orthorhombic Cs₂ZrO₃ (Cmcm) by r2SCAN → elastic constant (C44) 28.3 GPa, elastic constant (C55) 9.0 GPa, elastic constant (C66) 14.6 GPa
monoclinic Sr₃TeO₆ (P2₁/c) by r2SCAN → elastic constant (C46) 9.5 GPa
orthorhombic Sr₆PtAu₅ (Cmmm) by r2SCAN → elastic constant (C44) 20.3 GPa, elastic constant (C55) 20.1 GPa, elastic constant (C66) 21.4 GPa
orthorhombic LaScNi₂Al₄ (Amm2) by r2SCAN → elastic constant (C44) 36.3 GPa, elastic constant (C55) 53.8 GPa, elastic constant (C66) 96.2 GPa